Simulation summary

gas-phase dissociative ionization e⁻ + AcOMe → OAc + CH3⁺ + 2 e⁻, parent molecule: methyl acetate by B2GP-PLYP-D3(BJ)//ωB97X-D3(BJ) (remark: this method's mean absolute error is over its lab check's limit) -> thermochemical threshold energy at 0 K 13.38 eV
gas-phase dissociative electron attachment e⁻ + Si(vinyl)3 → Si(vinyl)2⁻ + C2H3 by r2SCAN-D4//ωB97X-D3(BJ) (remark: not checked against measurements) -> thermochemical threshold energy at 0 K 1.85 eV
gas-phase dissociative electron attachment e⁻ + CF3COF → CF3 + FCO⁻ (much stretched), parent molecule: trifluoroacetyl fluoride by CCSD(T)//ωB97X-D3(BJ) (remark: not checked against measurements) -> thermochemical threshold energy at 0 K 1.49 eV
EI fragmentation pathway CdH + e⁻ → Cd⁺ + H + 2e⁻ (gas phase) by PBE0-D3(BJ)//ωB97X-D3(BJ) (remark: not checked against measurements) -> thermochemical threshold energy at 0 K 9.53 eV
gas-phase dissociative ionization e⁻ + GaCl2(dmp) → GaCl2⁺ + dmp + 2 e⁻, dmp: 3-dimethylaminopropyl by B2GP-PLYP-D3(BJ)//ωB97X-D3(BJ) (remark: not checked against measurements) -> thermochemical threshold energy at 0 K 12.37 eV
formation of the CrO⁺/OH⁻ ion pair in electron collisions with free CrO(OH) molecules by CCSD(T)//ωB97X-D3(BJ) (remark: not checked against measurements; some of this molecule's thresholds have a large triples correction; spin-contaminated) -> thermochemical threshold energy at 0 K 11.16 eV
gas-phase dissociative electron attachment e⁻ + Te(OH)(OEt) → Te(OH) + OEt⁻ by B2GP-PLYP-D3(BJ)//ωB97X-D3(BJ) (remark: not checked against measurements) -> thermochemical threshold energy at 0 K 0.77 eV
gas-phase dissociative electron attachment e⁻ + SnCl2(NMe3) → SnCl(NMe3) + Cl⁻ by ωB97M-V//ωB97X-D3(BJ) (remark: not checked against measurements) -> thermochemical threshold energy at 0 K 0.60 eV
the gas-phase dissociative electron attachment e⁻ + Si(NH2)(OMe)3 → Si(NH2)(OMe)2 + OCH3⁻ by PBE0-D3(BJ)//ωB97X-D3(BJ) (remark: not checked against measurements) -> thermochemical threshold energy at 0 K 3.60 eV
the gas-phase dissociative electron attachment e⁻ + MeOCH2CH2OMe → CH3OCHCH2OCH3⁻ (as loosely held pieces) + H, parent molecule: 1,2-dimethoxyethane by CCSD(T)//ωB97X-D3(BJ) (remark: not checked against measurements) -> thermochemical threshold energy at 0 K 2.66 eV
gas-phase dissociative ionization e⁻ + GeMe2(NH2)2 → GeMe2(NH2)⁺ + NH2 + 2 e⁻ by ωB97M-V//ωB97X-D3(BJ) (remark: not checked against measurements) -> thermochemical threshold energy at 0 K 9.64 eV
the gas-phase ion-pair formation e⁻ + GeH3(SiMe3) → GeH2(SiMe3)⁺ + H⁻ + e⁻ by CCSD(T)//ωB97X-D3(BJ) (remark: not checked against measurements) -> thermochemical threshold energy at 0 K 9.72 eV
gas-phase dissociative electron attachment e⁻ + MnMe → Mn + CH3⁻ by B2GP-PLYP-D3(BJ)//ωB97X-D3(BJ) (remark: not checked against measurements; a ground state's spin is unsure) -> thermochemical threshold energy at 0 K 1.27 eV
gas-phase dissociative ionization e⁻ + HfCpH → HfCp + H⁺ + 2 e⁻ by PBE0-D3(BJ)//ωB97X-D3(BJ) (remark: not checked against measurements; a ground state's spin is unsure; a structure keeps a stray imaginary mode) -> thermochemical threshold energy at 0 K 16.64 eV
the gas-phase dissociative electron attachment e⁻ + Mo(NtBu)(OH) → Mo(NtBu)⁻ + OH by B2GP-PLYP-D3(BJ)//ωB97X-D3(BJ) (remark: not checked against measurements; spin-contaminated) -> thermochemical threshold energy at 0 K 4.50 eV
the gas-phase dissociative ionization e⁻ + Si(SiMe3)Cl3 → Si(SiMe3)Cl2⁺ + Cl + 2 e⁻ by r2SCAN-D4//ωB97X-D3(BJ) (remark: not checked against measurements) -> thermochemical threshold energy at 0 K 11.34 eV